Relaxed structures from a DFT study of interstitial H near the interface of Si3N4 on the polar faces of Al0.25Ga0.75N

They can include metastable forms and reference structures, such as a clean host or a free molecule. Learned potentials proposed many of the starting structures, and made any amorphous part.

A periodic cell (Al20Ga55H22N146Si50, net moment 1 μB), relaxed in r2SCAN:
293
Lattice="11.4786 0 0 -0.4415 11.4701 0 -0.3003 -0.2072 23.7841" pbc="T T T"
H 7.305 10.353 0.041
N 0.023 6.62 0.54
N 10.071 1.231 0.723
N 9.148 4.396 0.686
N 6.923 1.98 0.758
N 3.799 2.722 0.813
N 0.738 3.499 0.833
N 6.067 5.028 0.767
N 2.082 8.899 0.849
N 4.256 11.072 0.76
N 3.076 5.801 0.946
N 8.276 7.372 0.917
N 5.208 8.041 0.913
N 10.512 9.7 0.855
N 1.595 0.425 0.963
N 7.429 10.421 1.04
Ga 8.688 2.477 1.29
Ga 10.115 7.862 1.327
Ga 6.506 0.281 1.442
Ga 3.31 0.904 1.444
Al 0.33 1.668 1.385
Ga 5.653 3.197 1.411
Ga 10.927 4.847 1.394
Ga 7.823 5.571 1.444
Ga 1.76 7.042 1.381
Al 0.795 10.195 1.425
Al 9.2 10.989 1.403
Ga 2.534 4.098 1.464
Al 4.736 6.266 1.454
Ga 6.957 8.628 1.547
Ga 3.858 9.32 1.505
N 0.334 1.754 3.307
N 8.729 2.525 3.304
N 10.939 4.836 3.311
N 10.081 7.836 3.293
N 0.833 10.076 3.336
N 9.19 10.919 3.304
N 6.495 0.208 3.383
N 3.466 0.957 3.383
N 5.628 3.324 3.362
N 2.549 4.056 3.408
N 7.799 5.55 3.369
N 4.798 6.327 3.374
N 1.712 7.109 3.376
N 3.869 9.32 3.424
N 6.918 8.609 3.456
Ga 1.655 0.446 3.931
Al 3.018 5.827 3.93
Ga 10.06 1.247 3.953
Ga 6.959 2.016 3.963
Ga 3.873 2.756 3.996
Ga 0.778 3.515 3.979
Ga 9.172 4.289 3.964
Al 6.065 5.059 3.977
Ga -0.059 6.6 3.99
Ga 8.309 7.343 3.977
Al 5.191 8.075 4.018
Al 2.108 8.854 4.002
Ga 10.522 9.639 3.951
Ga 7.42 10.427 3.993
Ga 4.314 11.144 4.041
N 1.677 0.458 5.903
N 10.076 1.229 5.911
N 6.959 1.956 5.925
N 3.875 2.75 5.936
N 0.757 3.545 5.933
N 9.235 4.305 5.914
N 6.088 5.042 5.862
N 2.981 5.841 5.854
N -0.048 6.555 5.944
N 8.318 7.361 5.915
N 5.171 8.128 5.897
N 2.146 8.85 5.903
N 10.521 9.647 5.9
N 7.395 10.454 5.94
N 4.347 11.128 5.991
Al 6.524 0.211 6.546
Ga 8.742 2.501 6.519
Ga 5.647 3.261 6.544
Ga 2.55 4.051 6.531
Al 10.966 4.802 6.53
Ga 7.856 5.559 6.502
Ga 4.756 6.318 6.521
Al 1.703 7.093 6.493
Ga 10.097 7.869 6.538
Ga 6.958 8.64 6.511
Al 3.875 9.364 6.529
Ga 9.192 10.915 6.546
Ga 3.434 0.963 6.572
Ga 0.366 1.737 6.564
Ga 0.816 10.144 6.559
N 6.523 0.214 8.446
N 10.983 4.79 8.425
N 7.815 5.555 8.436
N 1.717 7.094 8.382
N 3.913 9.328 8.417
N 3.412 1.001 8.534
N 0.409 1.699 8.536
N 8.746 2.503 8.462
N 5.618 3.286 8.499
N 2.602 4.006 8.49
N 4.818 6.315 8.479
N 10.098 7.908 8.479
N 6.936 8.623 8.453
N 0.839 10.191 8.531
N 9.202 10.913 8.498
Ga 9.19 4.314 9.029
Ga -0.046 6.602 9.029
Ga 8.307 7.358 9.018
Al 5.214 8.09 9.031
Ga 10.078 1.235 9.11
Ga 6.97 1.998 9.093
Al 3.888 2.756 9.109
Ga 0.833 3.516 9.137
Al 6.098 5.034 9.053
Ga 3.013 5.814 9.091
Ga 2.146 8.854 9.113
Ga 7.419 10.407 9.084
Ga 4.297 11.133 9.072
Al 1.709 0.454 9.176
Ga 10.55 9.692 9.19
N 6.128 5.002 10.945
N 8.344 7.381 10.926
N 5.212 8.089 10.916
N 3.9 2.764 11.007
N 9.192 4.317 10.951
N 2.966 5.841 11.038
N -0.015 6.643 10.951
N 7.43 10.411 11.044
N 4.259 11.049 11.012
N 1.687 0.456 11.103
N 10.066 1.297 11.054
N 7.036 1.98 11.063
N 0.818 3.496 11.137
N 2.182 8.802 11.077
N 10.559 9.755 11.209
Ga 10.966 4.867 11.524
Ga 6.465 0.167 11.585
Al 8.783 2.582 11.57
Ga 5.669 3.23 11.627
Ga 7.86 5.621 11.585
Ga 4.784 6.276 11.553
Ga 10.1 7.901 11.6
Ga 6.986 8.598 11.561
Al 3.929 9.267 11.607
Ga 3.476 0.969 11.717
Al 0.348 1.709 11.656
Al 1.672 7.069 11.674
Ga 2.606 4.059 11.783
Ga 9.131 11.026 11.751
Ga 0.947 10.114 11.861
H 0.219 1.52 13.234
H 3.747 1.134 13.295
N 6.103 0.008 13.418
N 8.937 2.953 13.374
N 5.023 6.119 13.447
N 6.995 8.291 13.449
N 10.8 5.201 13.452
N 8.082 5.775 13.501
N 1.408 7.146 13.547
N 10.005 7.817 13.493
N 4.076 8.691 13.553
N 5.593 3.148 13.719
N 2.973 4.283 13.654
N 9.03 -0.002 13.789
N 1.612 9.826 13.793
H 6.569 3.395 13.924
H -0.006 4.536 13.864
Si 9.153 4.567 13.932
H 4.272 9.629 13.944
Si 8.408 7.42 14.003
Si 5.506 7.625 14.039
Si -0.201 6.841 14.112
Si 4.578 4.664 14.2
H 0.473 2.666 14.28
Si 2.403 8.337 14.308
H 9.336 10.973 14.333
Si 5.618 1.348 14.436
Si 8.85 1.724 14.545
Si 6.969 11.184 14.475
N 0.581 3.394 15
N 7.275 1.387 15.136
Si 2.2 3.909 15.118
Si 0.936 10.603 15.08
N 1.565 0.807 15.342
N 10.705 10.642 15.469
N 9.215 4.316 15.601
N 10.121 1.841 15.723
N 3.405 2.75 15.704
N 8.481 7.86 15.71
N 4.681 0.474 15.77
N 5.706 7.663 15.752
N 6.606 10.181 15.783
N 4.741 4.854 15.93
N -0.363 6.796 15.863
Si 10.638 3.46 16.015
N 2.829 8.049 16.002
Si -0.075 0.806 16.067
Si 3.048 1.187 16.129
H 9.066 5.116 16.202
N 1.979 5.26 16.25
Si 7.054 8.594 16.292
Si 9.825 7.588 16.741
Si 4.391 7.944 16.744
N 1.303 10.023 16.727
Si 4.582 3.364 16.821
Si 5.29 10.871 16.77
H 6.457 2.069 16.892
Si 3.478 5.412 17.042
Si 0.522 5.759 16.999
Si -0.356 10.202 17.102
Si 2.522 9.173 17.444
N 4.259 9.59 17.383
N -0.385 4.226 17.45
N 5.748 2.387 17.563
H 6.829 6.054 17.678
N -0.121 0.326 17.777
N 2.605 1.362 17.777
N 10.322 8.925 17.771
N 9.416 6.441 17.937
N 4.081 6.719 17.949
N 6.889 0.13 18.017
N 3.548 4.023 18.043
N 7.099 8.778 18.005
H 1.955 0.671 18.126
H 8.784 2.172 18.266
N 0.624 6.754 18.441
Si 7.942 6.001 18.638
Si 7.409 10.371 18.728
N 9.622 2.222 18.839
Si 2.701 2.76 18.757
Si 10.066 3.896 18.878
Si 5.981 1.302 18.983
Si 10.383 0.732 19.175
N 8.365 4.443 19.196
Si 10.583 6.518 19.223
N 2.132 8.857 19.191
N 9.012 10.694 19.31
Si 10.134 9.316 19.477
Si 6.537 8.139 19.57
Si 4.289 6.308 19.67
N 5.045 -0.053 19.802
N 1.351 3.07 19.785
Si 1.617 7.276 19.795
N 10.941 4.975 19.919
N 3.839 2.318 19.951
N 5.443 4.936 20.012
N 2.589 5.881 20.133
N 7.518 6.865 20.093
N 4.922 7.953 20.123
N 6.407 2.496 20.235
N 9.919 7.788 20.164
N 6.688 9.766 20.181
Si 7.134 4.064 20.303
N 2.206 0.326 20.39
N -0.009 9.919 20.435
Si 1.726 10.068 20.429
Si 1.137 4.664 20.467
Si 3.822 0.755 20.569
Si 4.901 3.413 20.574
Si 4.836 9.749 20.644
N 11.039 1.008 20.776
Si 1.144 1.621 20.821
H -0.362 10.786 20.876
Si 8.719 7.356 21.321
N 0.713 7.36 21.42
H 0.158 8.215 21.385
N 3.154 9.896 21.534
Si 7.321 10.082 21.79
N 7.345 4.326 22.041
N 8.469 0.216 22.077
N 4.511 3.651 22.246
N 0.779 4.797 22.182
N 9.556 6.003 22.204
N 8.214 8.706 22.192
N 4.253 1.001 22.306
H 5.222 1.356 22.344
N 1.694 2.282 22.347
N 5.558 10.16 22.258
H 7.7 0.801 22.419
Si 9.993 1.136 22.447
N 10.114 2.997 22.395
H 5.463 6.146 22.392
Si -0.159 6.215 22.504
Si 8.965 4.367 22.695
Si 5.769 4.761 22.801
Si 4.058 10.729 22.822
Si 3.364 2.493 22.887
Si 0.344 3.301 22.888
H 1.847 8.666 23.611
H 10.147 9.508 23.615
H 7.923 7.333 23.689
H 4.942 7.879 23.676

A periodic cell (Al20Ga55H22N146Si50, net moment 1 μB), relaxed in r2SCAN:
293
Lattice="11.4786 0 0 -0.4415 11.4701 0 -0.3003 -0.2072 23.7841" pbc="T T T"
H 7.319 10.347 0.04
N 0.019 6.625 0.539
N 9.15 4.395 0.685
N 10.072 1.217 0.824
N 6.931 1.992 0.817
N 3.79 2.715 0.819
N 0.724 3.499 0.827
N 6.061 5.028 0.762
N 2.082 8.905 0.846
N 4.272 11.08 0.771
N 3.071 5.802 0.949
N 8.274 7.371 0.914
N 5.208 8.046 0.907
N 10.508 9.7 0.868
N 1.592 0.425 0.98
N 7.436 10.424 1.039
Ga 8.785 2.502 1.334
Ga 10.114 7.863 1.329
Ga 3.311 0.896 1.441
Al 0.326 1.664 1.399
Ga 5.58 3.249 1.432
Ga 2.522 4.095 1.447
Ga 10.936 4.86 1.392
Ga 7.821 5.572 1.44
Al 4.729 6.277 1.447
Ga 1.759 7.049 1.375
Al 0.791 10.196 1.429
Al 9.207 10.987 1.437
Ga 6.477 0.207 1.464
Ga 6.956 8.625 1.542
Ga 3.857 9.327 1.494
N 0.337 1.759 3.324
N 8.712 2.531 3.313
N 10.935 4.836 3.311
N 10.077 7.834 3.296
N 0.829 10.073 3.342
N 9.184 10.908 3.332
N 6.497 0.22 3.381
N 3.465 0.956 3.388
N 5.63 3.317 3.356
N 2.547 4.056 3.4
N 7.795 5.552 3.365
N 4.797 6.327 3.369
N 1.709 7.11 3.374
N 3.869 9.322 3.42
N 6.913 8.612 3.453
Ga 1.654 0.444 3.934
Al 3.014 5.826 3.923
Ga 10.062 1.243 3.954
Ga 6.954 2.019 3.989
Ga 3.859 2.752 3.999
Ga 0.779 3.518 3.983
Ga 9.17 4.299 3.971
Al 6.063 5.063 3.977
Ga -0.061 6.601 3.991
Ga 8.306 7.346 3.978
Al 5.186 8.076 4.016
Al 2.107 8.854 4.002
Ga 10.523 9.632 3.962
Ga 7.418 10.422 4.007
Ga 4.306 11.143 4.045
N 2.978 5.84 5.849
N 1.674 0.455 5.907
N 10.07 1.23 5.912
N 6.954 1.955 5.934
N 3.872 2.749 5.935
N 0.755 3.546 5.936
N 9.231 4.304 5.916
N 6.084 5.038 5.858
N -0.052 6.554 5.944
N 8.313 7.36 5.914
N 5.168 8.126 5.894
N 2.145 8.848 5.903
N 10.518 9.644 5.908
N 7.387 10.453 5.947
N 4.346 11.127 5.991
Ga 8.741 2.501 6.527
Ga 2.547 4.051 6.533
Al 10.964 4.802 6.533
Ga 7.851 5.559 6.504
Ga 4.751 6.317 6.521
Al 1.701 7.091 6.493
Ga 10.093 7.866 6.542
Ga 6.953 8.636 6.516
Al 3.872 9.361 6.53
Ga 9.189 10.914 6.549
Al 6.518 0.208 6.557
Ga 3.43 0.962 6.575
Ga 0.363 1.736 6.565
Ga 5.64 3.263 6.552
Ga 0.814 10.141 6.563
N 10.978 4.788 8.425
N 7.81 5.552 8.436
N 1.713 7.09 8.381
N 3.91 9.326 8.416
N 6.518 0.212 8.451
N 3.409 0.999 8.534
N 0.404 1.697 8.536
N 8.741 2.501 8.464
N 5.613 3.284 8.501
N 2.598 4.003 8.49
N 4.814 6.313 8.477
N 10.092 7.904 8.481
N 6.932 8.62 8.455
N 0.835 10.187 8.533
N 9.197 10.911 8.499
Ga 9.185 4.312 9.032
Ga -0.05 6.599 9.032
Ga 8.302 7.355 9.022
Al 5.209 8.088 9.033
Ga 10.074 1.232 9.113
Ga 6.965 1.996 9.099
Al 3.883 2.753 9.113
Ga 0.828 3.513 9.139
Al 6.094 5.032 9.057
Ga 3.008 5.811 9.093
Ga 2.143 8.85 9.115
Ga 7.415 10.404 9.089
Ga 4.292 11.129 9.078
Al 1.704 0.451 9.177
Ga 10.546 9.689 9.194
N 6.123 4.998 10.946
N 8.338 7.377 10.927
N 5.207 8.085 10.916
N 3.895 2.76 11.008
N 9.187 4.314 10.951
N 2.961 5.838 11.037
N -0.021 6.639 10.951
N 7.425 10.408 11.046
N 4.253 11.045 11.014
N 1.679 0.451 11.101
N 10.06 1.293 11.054
N 7.03 1.977 11.063
N 0.813 3.493 11.136
N 2.178 8.797 11.075
N 10.553 9.751 11.209
Ga 10.96 4.864 11.527
Ga 6.459 0.163 11.589
Al 8.777 2.579 11.571
Ga 5.663 3.226 11.631
Ga 7.854 5.618 11.588
Ga 4.779 6.273 11.554
Ga 10.095 7.897 11.603
Ga 6.98 8.594 11.563
Al 3.923 9.263 11.611
Ga 3.468 0.965 11.722
Al 0.343 1.705 11.656
Al 1.667 7.065 11.675
Ga 2.601 4.056 11.785
Ga 9.125 11.022 11.757
Ga 0.943 10.108 11.861
H 0.21 1.519 13.233
H 3.719 1.123 13.293
N 6.101 0.008 13.421
N 8.931 2.95 13.371
N 5.02 6.114 13.445
N 6.99 8.286 13.449
N 10.794 5.195 13.451
N 8.076 5.77 13.502
N 1.402 7.139 13.546
N 9.999 7.812 13.494
N 4.072 8.685 13.553
N 5.59 3.142 13.72
N 2.968 4.283 13.652
N 9.027 -0.009 13.786
N 1.614 9.818 13.783
H 6.566 3.393 13.923
H -0.012 4.531 13.866
Si 9.147 4.562 13.933
H 4.266 9.621 13.947
Si 8.403 7.415 14.006
Si 5.502 7.619 14.04
Si -0.207 6.835 14.113
Si 4.573 4.66 14.201
H 0.469 2.667 14.277
Si 2.4 8.327 14.308
H 9.337 10.969 14.33
Si 5.625 1.347 14.446
Si 8.848 1.719 14.542
Si 6.967 11.178 14.478
N 0.577 3.393 14.998
N 7.278 1.382 15.139
Si 2.196 3.907 15.118
Si 0.938 10.6 15.068
N 1.568 0.804 15.321
N 10.707 10.639 15.45
N 9.209 4.31 15.601
N 10.124 1.837 15.711
N 3.403 2.752 15.698
N 8.473 7.853 15.712
N 4.679 0.474 15.764
N 5.699 7.657 15.751
N 6.602 10.177 15.785
N 4.739 4.852 15.928
N -0.37 6.787 15.863
Si -0.069 0.804 16.047
Si 10.634 3.455 16.014
N 2.821 8.036 16
Si 3.046 1.188 16.117
H 9.058 5.11 16.202
N 1.974 5.255 16.25
Si 7.046 8.588 16.293
Si 9.819 7.581 16.742
Si 4.385 7.936 16.745
N 1.3 10.022 16.713
Si 4.581 3.361 16.82
Si 5.28 10.869 16.772
H 6.463 2.072 16.923
Si 3.475 5.406 17.042
Si 0.518 5.753 17.001
Si -0.359 10.198 17.084
N 11.088 4.223 17.449
Si 2.514 9.168 17.437
N 4.249 9.584 17.373
N 5.739 2.388 17.574
H 6.817 6.054 17.699
N -0.124 0.325 17.752
N 2.604 1.369 17.759
N 10.322 8.921 17.76
N 9.408 6.439 17.942
N 6.849 0.126 18.022
N 3.551 4.022 18.043
N 4.08 6.709 17.951
N 7.084 8.769 18.005
H 2.033 0.642 18.161
H 8.745 2.186 18.263
N 0.617 6.747 18.442
Si 7.936 6.007 18.654
Si 7.382 10.369 18.72
N 9.6 2.223 18.811
Si 2.726 2.748 18.76
Si 10.056 3.898 18.871
Si 5.915 1.288 19.002
Si 10.365 0.729 19.122
N 8.361 4.447 19.206
Si 10.577 6.515 19.228
N 2.116 8.854 19.177
N 8.997 10.696 19.27
Si 10.122 9.319 19.462
Si 6.517 8.137 19.573
Si 4.286 6.287 19.674
N 5.01 -0.076 19.817
N 1.383 3.074 19.789
Si 1.614 7.277 19.79
N 3.888 2.276 19.921
N 10.938 4.967 19.919
N 5.44 4.901 20.032
N 2.582 5.879 20.134
N 7.507 6.872 20.108
N 4.909 7.932 20.127
N 9.906 7.793 20.159
N 6.669 9.763 20.176
N 2.18 0.328 20.327
N 6.438 2.465 20.253
Si 7.123 4.052 20.299
N -0.023 9.916 20.425
Si 1.72 10.076 20.413
Si 1.145 4.664 20.464
Si 3.802 0.732 20.639
Si 4.917 3.363 20.613
N 11.023 1.034 20.722
Si 4.798 9.736 20.656
Si 1.148 1.622 20.806
H -0.374 10.773 20.874
Si 8.708 7.384 21.325
N 0.701 7.362 21.412
H 0.154 8.223 21.375
N 3.138 9.879 21.523
H 7.707 0.926 21.607
Si 7.279 10.099 21.782
N 8.421 0.275 21.957
N 7.334 4.31 22.051
N 0.768 4.805 22.181
N 9.543 6.016 22.208
N 8.21 8.744 22.198
N 4.093 0.949 22.326
Si 9.974 1.147 22.265
N 1.658 2.278 22.344
N 4.502 3.634 22.265
N 5.535 10.149 22.266
N 10.099 2.996 22.373
H 5.454 6.156 22.395
Si -0.167 6.223 22.495
Si 8.959 4.372 22.684
Si 5.745 4.763 22.785
Si 4.039 10.816 22.798
Si 3.383 2.405 22.876
Si 0.34 3.305 22.877
H 6.591 1.751 23.58
H 1.849 8.681 23.607
H 10.134 9.521 23.628
H 7.923 7.333 23.687
H 4.94 7.902 23.67

A periodic cell (Al20Ga55H22N146Si50, net moment 1 μB), relaxed in r2SCAN:
293
Lattice="11.4786 0 0 -0.4415 11.4701 0 -0.3003 -0.2072 23.7841" pbc="T T T"
H 7.326 10.367 0.048
N 0.02 6.631 0.53
N 10.086 1.237 0.737
N 9.161 4.405 0.69
N 6.962 2.013 0.769
N 3.807 2.721 0.821
N 0.749 3.51 0.837
N 6.054 5.044 0.775
N 2.095 8.913 0.849
N 4.284 11.092 0.775
N 3.082 5.812 0.939
N 8.279 7.385 0.916
N 5.216 8.052 0.914
N 10.521 9.708 0.86
N 1.604 0.434 0.984
N 7.443 10.435 1.047
Ga 8.717 2.478 1.327
Ga 10.117 7.875 1.331
Ga 6.515 0.3 1.429
Ga 3.329 0.903 1.446
Al 0.343 1.676 1.398
Ga 5.65 3.189 1.417
Ga 10.949 4.859 1.405
Ga 7.83 5.586 1.441
Ga 1.769 7.058 1.372
Al 0.805 10.204 1.432
Al 9.213 10.997 1.413
Ga 2.554 4.101 1.455
Al 4.729 6.291 1.474
Ga 3.874 9.347 1.5
Ga 6.961 8.645 1.55
N 0.341 1.765 3.318
N 8.743 2.535 3.325
N 10.946 4.846 3.317
N 10.085 7.844 3.295
N 0.839 10.08 3.342
N 9.199 10.927 3.313
N 6.506 0.222 3.379
N 3.474 0.965 3.392
N 5.635 3.331 3.365
N 2.557 4.066 3.405
N 7.803 5.558 3.363
N 4.801 6.338 3.382
N 1.717 7.117 3.371
N 3.877 9.33 3.425
N 6.923 8.619 3.459
Ga 1.665 0.452 3.932
Al 3.019 5.834 3.934
Ga 10.072 1.253 3.966
Ga 6.965 2.024 3.968
Ga 3.877 2.762 3.998
Ga 0.789 3.524 3.983
Ga 9.18 4.301 3.972
Al 6.069 5.065 3.979
Ga -0.052 6.612 3.993
Ga 8.313 7.352 3.978
Al 5.195 8.088 4.022
Al 2.117 8.862 4.002
Ga 10.53 9.646 3.957
Ga 7.425 10.439 3.995
Ga 4.325 11.154 4.041
N 1.681 0.463 5.907
N 10.082 1.234 5.92
N 6.964 1.962 5.93
N 3.879 2.757 5.939
N 0.762 3.552 5.936
N 9.239 4.313 5.919
N 6.093 5.048 5.863
N 2.984 5.847 5.856
N -0.043 6.562 5.946
N 8.321 7.366 5.916
N 5.176 8.134 5.9
N 2.151 8.854 5.904
N 10.525 9.651 5.904
N 7.4 10.46 5.943
N 4.353 11.133 5.993
Al 6.528 0.216 6.549
Ga 8.746 2.507 6.523
Ga 5.65 3.267 6.546
Ga 2.555 4.056 6.534
Al 10.971 4.808 6.533
Ga 7.859 5.566 6.506
Ga 4.76 6.325 6.522
Al 1.708 7.099 6.497
Ga 10.1 7.874 6.541
Ga 6.962 8.646 6.513
Al 3.879 9.37 6.53
Ga 3.439 0.968 6.572
Ga 0.372 1.742 6.568
Ga 0.821 10.148 6.561
Ga 9.196 10.92 6.551
N 6.525 0.216 8.449
N 10.985 4.793 8.427
N 7.817 5.558 8.439
N 1.719 7.097 8.384
N 3.915 9.331 8.418
N 3.415 1.004 8.535
N 0.412 1.702 8.54
N 8.748 2.506 8.465
N 5.62 3.289 8.501
N 2.604 4.009 8.493
N 4.82 6.318 8.48
N 10.099 7.91 8.481
N 6.938 8.625 8.455
N 0.841 10.194 8.533
N 9.204 10.915 8.502
Ga 9.191 4.316 9.031
Ga -0.045 6.604 9.031
Ga 8.308 7.361 9.021
Al 5.215 8.092 9.033
Ga 10.08 1.237 9.112
Ga 6.971 2 9.095
Al 3.89 2.758 9.11
Ga 0.835 3.518 9.139
Al 6.099 5.036 9.055
Ga 3.015 5.817 9.092
Ga 2.148 8.857 9.115
Ga 7.421 10.409 9.087
Ga 4.299 11.135 9.073
Al 1.712 0.456 9.178
Ga 10.553 9.694 9.193
N 6.127 5.002 10.947
N 8.343 7.381 10.928
N 5.211 8.088 10.918
N 3.9 2.763 11.008
N 9.191 4.316 10.953
N 2.965 5.841 11.038
N -0.017 6.643 10.952
N 7.43 10.41 11.046
N 4.258 11.048 11.013
N 1.687 0.456 11.105
N 10.065 1.296 11.055
N 7.035 1.979 11.064
N 0.817 3.496 11.138
N 2.181 8.802 11.079
N 10.558 9.755 11.211
Ga 10.964 4.867 11.524
Ga 6.464 0.164 11.588
Al 8.781 2.58 11.571
Ga 5.669 3.229 11.629
Ga 7.858 5.621 11.585
Ga 4.783 6.274 11.554
Ga 10.099 7.901 11.601
Ga 6.984 8.598 11.563
Al 3.928 9.266 11.609
Ga 3.477 0.969 11.717
Al 0.347 1.708 11.656
Al 1.671 7.069 11.673
Ga 2.605 4.059 11.782
Ga 9.13 11.025 11.754
Ga 0.946 10.113 11.863
H 0.213 1.517 13.233
H 3.753 1.133 13.296
N 6.099 -0.004 13.419
N 8.93 2.949 13.375
N 5.019 6.111 13.449
N 6.99 8.287 13.45
N 10.794 5.198 13.45
N 8.077 5.773 13.501
N 1.404 7.14 13.545
N 10.001 7.815 13.494
N 4.071 8.685 13.555
N 5.589 3.139 13.719
N 2.97 4.277 13.652
N 9.024 -0.009 13.79
N 1.606 9.82 13.793
H 6.565 3.385 13.929
H -0.011 4.533 13.863
Si 9.147 4.564 13.93
H 4.268 9.621 13.947
Si 8.404 7.417 14.003
Si 5.502 7.618 14.039
Si -0.205 6.837 14.109
Si 4.575 4.654 14.201
H 0.466 2.657 14.271
Si 2.397 8.331 14.307
H 9.332 10.968 14.334
Si 5.609 1.336 14.435
Si 8.841 1.717 14.544
Si 6.964 11.174 14.479
N 0.574 3.387 14.99
N 7.267 1.378 15.137
Si 2.193 3.899 15.112
Si 0.925 10.595 15.079
N 1.551 0.8 15.333
N 10.695 10.631 15.473
N 9.21 4.313 15.598
N 10.114 1.834 15.721
N 3.392 2.739 15.699
N 8.476 7.857 15.711
N 4.67 0.461 15.765
N 5.699 7.652 15.752
N 6.599 10.17 15.787
N 4.736 4.836 15.932
N -0.365 6.793 15.861
Si 10.633 3.452 16.004
N 2.817 8.037 16.001
Si -0.085 0.798 16.07
Si 3.035 1.176 16.122
H 9.071 5.116 16.197
N 1.972 5.249 16.245
Si 7.046 8.583 16.295
Si 9.825 7.59 16.736
Si 4.381 7.932 16.74
N 1.297 10.022 16.727
Si 4.568 3.343 16.822
Si 5.276 10.858 16.77
H 6.447 2.054 16.915
Si 3.47 5.393 17.038
Si 0.517 5.75 16.994
Si -0.361 10.199 17.107
N 11.088 4.218 17.441
Si 2.512 9.162 17.442
N 4.249 9.574 17.381
N 5.728 2.368 17.575
H 6.817 6.065 17.661
N -0.142 0.319 17.778
N 2.599 1.36 17.765
N 10.322 8.917 17.776
N 9.413 6.441 17.928
N 4.075 6.701 17.943
N 6.858 0.107 18.024
N 3.537 4.01 18.045
N 7.089 8.755 18.012
H 2.039 0.628 18.175
H 8.772 2.158 18.25
N 0.616 6.733 18.443
Si 7.936 6.016 18.613
Si 7.385 10.354 18.736
N 9.602 2.213 18.835
Si 2.697 2.741 18.764
Si 10.061 3.882 18.857
Si 5.92 1.257 18.995
N 8.345 4.438 19.142
Si 10.364 0.72 19.174
Si 10.573 6.508 19.221
N 2.113 8.843 19.183
N 8.992 10.682 19.312
Si 10.122 9.309 19.481
Si 6.511 8.121 19.577
Si 4.27 6.294 19.658
N 5.001 -0.072 19.812
N 1.338 3.059 19.781
Si 1.609 7.267 19.791
N 10.913 4.96 19.916
N 3.831 2.287 19.952
N 5.441 4.894 20.008
N 2.58 5.87 20.133
N 7.496 6.833 20.096
N 4.905 7.917 20.133
N 6.4 2.466 20.226
Si 7.069 4.035 20.156
N 9.896 7.774 20.159
N 6.665 9.744 20.184
N 2.168 0.316 20.328
N -0.024 9.895 20.448
Si 1.72 10.067 20.422
Si 1.12 4.648 20.46
Si 3.788 0.73 20.642
Si 4.883 3.366 20.602
Si 4.796 9.738 20.666
N 11.012 1.001 20.776
Si 1.13 1.604 20.822
H -0.373 10.761 20.89
Si 8.697 7.354 21.313
N 0.69 7.35 21.409
H 0.157 8.221 21.378
N 3.144 9.882 21.524
Si 7.28 10.066 21.797
N 8.451 0.198 22.09
N 7.345 4.111 22.061
N 0.762 4.802 22.176
N 9.523 5.982 22.199
N 8.183 8.685 22.194
N 4.092 0.95 22.319
N 1.672 2.281 22.343
H 7.199 3.105 22.255
N 4.484 3.657 22.255
H 5.62 6.144 22.329
N 5.537 10.142 22.27
Si 9.996 1.095 22.436
N 10.132 2.979 22.405
H 7.687 0.748 22.497
Si -0.165 6.219 22.5
Si 9.049 4.353 22.719
Si 5.674 4.766 22.835
Si 4.053 10.83 22.811
Si 3.387 2.393 22.887
Si 0.365 3.3 22.891
H 1.866 8.696 23.611
H 10.165 9.527 23.619
H 7.927 7.366 23.69
H 4.946 7.916 23.679
